| Compound | Symmetry | Method | Remark | Mixing energy relative to Mg2AgInSe4 and Ca2AgInSe4 in the I-42m structure [meV atom⁻¹] |
|---|---|---|---|---|
| CaMgAgInSe4 | #82 | PBEsol+D3 | doubtful: it includes the strain energy of another functional's geometry | -2.166 |